DFT results

Formula; Space group; Case; Theory; Remark; Result
TiTaNb2N4; P4mm; neutral Nb-on-Ti antisite, 32-atom cell, from the pure elements; HSE06 hybrid DFT; doubtful: it includes the strain energy of another functional's geometry; formation energy E_f 1.16 eV
Au3Sn2Sb2; C2/m; Pd substituting for Au (7-fold site), 1 in 12; HSE06 hybrid DFT; -; D(E) averaged from about 0.4 eV below to about 0.4 eV above E_F 0.360 states/eV per atom
Rh8Cu; I4/mmm, #139; -; DFT (PBEsol); -; "D(E) averaged from about 0.2 eV below to about 0.2 eV above E_F 1.639 states/eV per atom; Voigt–Reuss–Hill shear modulus 136.3 GPa; VRH-averaged elastic modulus E 351.1 GPa; stiffness matrix element C11 475.9 GPa; stiffness matrix element C12 145.2 GPa; stiffness matrix element C13 205.6 GPa"
Pd7Au6Sn3; P4/mmm, #123; -; DFT (PBEsol); -; D(E) averaged from about 0.4 eV below to about 0.4 eV above E_F 0.358 states/eV per atom